DFT results

O migration by the interstitial mechanism in Re (space group P63/mmc) (in the fastest direction, along [001], under 1 bar each of H2O and H2, as if the solution stayed dilute and no compound formed) was studied in r2SCAN+rVV10 + harmonic transition-state theory on rescaled r2SCAN geometries and vibrations (remark: the same calculation in r2SCAN missed its lab check on diffusivities; reaching this path from the most stable site may cost more), where its common logarithm of the permeability coefficient in atoms per metre per second at 100 °C equals -27.2, its common logarithm of the permeability coefficient in atoms per metre per second at 400 °C equals -6.1 and its common logarithm of the permeability coefficient in atoms per metre per second at 800 °C equals 3.8.

Within RPBE//rev-vdW-DF2, CH3CH(CH3)OH* → CH3CH(CH2)OH* + H* on Mo(110) precovered with 5.3 I/nm² (supercell area of 1.12 nm²) (remark: the barrier may be too high, as the path starts above the reactants' lowest state) is found to have an apparent activation energy relative to the gas-phase reactant of 1.92 eV and a ΔΔE_TS (covered − clean, each vs. gas phase) of 1.08 eV.

Within r2SCAN on HSE06 geometries, the Al(Y)–H(i) pair in cubic Y2O3 (space group Ia-3, no. 206) (charge +2, spin 1/2, on the Y site with 6 O at a mean 2.28 Å, about C1 symmetry, nucleus: O with 1 Al at 1.82 Å and 3 Y at 2.37 to 2.60 Å, 2.83 Å from the atom with the most spin) is found to have an eQV_zz/h at the ¹⁷O nucleus of -2.32 MHz and a net spin within the atom's Voronoi cell of 0.068 electrons.

Within r²SCAN, an O atom (bonded to 1 In and 2 Ga; 2.02 Å from the defect) at interstitial H (charge +1; as a hydroxyl; nearest metals In at 2.5 Å, Ga at 2.7 Å, In at 2.7 Å, In at 2.8 Å and Ga at 2.9 Å) in a-In-Ga-O (cation ratio In:Ga = 1:1) (remark: such values missed their lab check; a learned potential made the glass) is found to have a C_Q(¹⁷O) of 4.08 MHz and an asymmetry parameter η of the electric field gradient tensor of 0.46.